At the ωB97X-D3(BJ) level, gaseous SeOF4⁺ (doublet, cation of: tetrafluorooxoselenium) shows a largest F–Se–O bond angle of 124 degrees. According to PBEsol ΔSCF on HSE06 geometries, an O atom (bonded to 2 Si at 1.65 to 1.66 Å with an angle of 137°; 2.4 Å from the defect's centre; 0.1 Å into the Si from the Si/SiO2 interface at the channel's upper face) at a Si dangling bond (backed by two Si and one O) with added Br (charge 0; 0.2 Å into the Si from the Si/SiO2 interface at the channel's upper face) in a stack of HfO2/SiO2 on Si(001) (remark: atoms' shifts narrowly missed their lab check; one small model of the interface; includes this model's interface dipole) has an O 1s XPS chemical shift from the mean line inside the amorphous SiO$_2$ on the top face of the channel in the defect-free stack of -0.84 eV, an initial-state part of the O 1s shift (relative to the mean line inside the amorphous SiO2 on the channel's upper face without the defect) of 0.28 eV and a final-state (screening) part of the O 1s shift (relative to the mean line inside the amorphous SiO2 on the channel's upper face without the defect) of -1.12 eV. According to rev-vdW-DF2, the reaction cyclo[CH(SiCl2)CHCHCHCH]* → cyclo[CH(SiCl)CHCHCHCH]* + Cl* on Si-terminated ZrSi2(021) (axes c < a < b) (remark: not checked against measurements) has an energy of reaction with all species adsorbed separately of -0.63 eV. According to scalar-relativistic ωB97M-V, an isolated pair of neutral Be and V atoms (lowest electronic state found, relative to the separate atoms) (remark: not checked against measurements) has an interaction energy at a separation of 0.3 Å of 887.2 eV, an interaction energy at a separation of 0.35 Å of 608.3 eV, an interaction energy at a separation of 0.4 Å of 433.1 eV, an interaction energy at a separation of 0.45 Å of 319.1 eV, an interaction energy at a separation of 0.5 Å of 241.7 eV and an interaction energy at a separation of 0.6 Å of 144.6 eV. According to DFT (r2SCAN), β-LuAlB$_4$ (r²SCAN meta-GGA geometry, axes labelled b, a, c from longest to shortest) has an average Fermi velocity of 8.56 ×10⁵ m/s. According to HSE06 ΔSCF on r²SCAN+rVV10 geometries, a C atom (in C5H7O2, which has no bond to the surface; bonded to O and 2 C; one of 2 alike) of reacted acetylacetone (enol) (split into C5H7O2 (with no bond to the surface) and H (on N)) on β-Si3N4(0001) with 6.0 NH2 and 6.0 NH per nm² (coverage 0.67 per nm²) (remark: not checked against measurements; other products may be lower) has a ΔBE(C 1s) vs. C bound to O and 2 C in Hacac(g), with bonds of 1.31, 1.38 and 1.49 Å to heavy atoms of -2.39 eV. According to r²SCAN+rVV10, GaEt3 adsorbed on bare Rh(111) (coverage 1.01 per nm², reacted: split into GaC2H5 (on Rh) and 2 × C2H5 (on Rh), 2 Ga-C bonds opened) (remark: this method missed its lab check; other products may be lower) has an E$_{ads}$ for reactive adsorption from the gas phase (negative if exothermic) of -3.44 eV. According to rev-vdW-DF2, the elementary step CHNH* + * → CH* + NH* on Al-terminated Al$_3$Ti(110) (remark: this method missed its lab check) has an activation energy from the adsorbed reactant of 0.53 eV. According to r²SCAN+rVV10, CH on Se's site in free-standing monolayer InSe (remark: such values missed their lab check) has a trap level E$_t$ − E$_v$ (0/+) of 0.07 eV, a trap depth E$_c$ − E$_t$ (0/+) of 2.00 eV, an absolute (+1/0) transition level (vacuum level = 0) of -6.20 eV, a trap level E$_t$ − E$_v$ (-/0) of 0.60 eV, a trap depth E$_c$ − E$_t$ (-/0) of 1.47 eV and an absolute (0/-1) transition level (vacuum level = 0) of -5.67 eV. At the hybrid DFT (HSE06) level, Si adatom on free-standing monolayer 2H-MoTe$_2$ (remark: the same atoms are lower as another defect; such values missed their lab check) shows a trap level E$_t$ − E$_v$ (+/2+) of 0.28 eV, a trap depth E$_c$ − E$_t$ (+/2+) of 1.29 eV, an absolute (+2/+1) transition level (vacuum level = 0) of -4.94 eV, a trap level E$_t$ − E$_v$ (0/+) of 0.75 eV, a trap depth E$_c$ − E$_t$ (0/+) of 0.81 eV and an absolute (+1/0) transition level (vacuum level = 0) of -4.46 eV. At the LAK on r²SCAN geometries level, an O atom (bonded to 3 In and 1 Zn; 2.71 Å from the defect) at interstitial H (charge -1; as H on metal; nearest metals Zn at 1.6 Å, Zn at 1.7 Å, In at 2.7 Å, Zn at 2.7 Å and In at 2.8 Å) in amorphous In-Zn oxide (In:Zn = 1:3) (remark: such values missed their lab check; a learned potential made the glass; usually not the lowest form at this charge) shows a ¹⁷O C_Q of 2.65 MHz. According to optB88-vdW//rev-vdW-DF2, SiClI$_2$* → SiClI* + I* on the Si-terminated NiSi$_2$(111) surface (remark: the same calculation in rev-vdW-DF2 missed its lab check) has an activation energy from the adsorbed reactant of 0.51 eV. According to rev-vdW-DF2, H$_2$O adspecies on the Al termination of RuAl(100) (remark: this method missed its lab check on binding energies) has a ΔG of adsorption at 200 °C and a pressure of 10 Pa, harmonic adsorbate model of 0.50 eV, a ΔG of adsorption at 300 °C and a pressure of 10 Pa, harmonic adsorbate model of 0.72 eV and a ΔG of adsorption at 400 °C and a pressure of 10 Pa, harmonic adsorbate model of 0.93 eV. According to HSE06 on r²SCAN geometries, an H atom (neighbours Zn at 1.90 Å (which has 4 O), In at 1.91 Å (4 O); nearest O at 2.70 and 2.75 Å) at an O vacancy holding one H (charge +1; as H on metal; the missing O was bonded to 1 In, 2 Ga and 1 Zn; nearest metals Zn at 2.0 Å, Ga at 2.2 Å, In at 2.3 Å, Zn at 3.3 Å and Ga at 3.4 Å) in non-crystalline InGaZnO$_4$ (remark: such values missed their lab check, which had only other elements; a learned potential made the glass; includes a lasting rearrangement of the glass) has a ²H quadrupole coupling constant C_Q of 0.049 MHz and an electric field gradient asymmetry parameter of 0.10. At the PBEsol on HSE06 geometries level, the mean line of the regular Si atoms inside the amorphous Si3N4 in a stack of Si$_3$N$_4$/GaN (polar faces) (remark: one small model of the interface; the frozen core made Si's shifts 12% too large in test molecules) shows a standard deviation of the initial-state Si 2p core-level shift across atoms of 0.45 eV. At the transition-state theory on rev-vdW-DF2//r²SCAN+rVV10 level, the reaction MoO2Cl2 → MoO2Cl* + Cl* on bare molybdenum(110) (1.12 nm² periodic slab, gas held at 10 Pa) (remark: this method missed its lab check on sticking probabilities; an upper limit; no saddle was found) shows a log10 of the fraction of impinging molecules that react at 250 °C of 0.0.